DFT results

Task: estimate the BEEF-vdW result for hexagonal UOs2 (10-10) (space group P6_3/mmc, #194) (14.0 Å film).
Answer: D(E) averaged from about 0.2 eV below to about 0.2 eV above E_F 1.951 states/eV per atom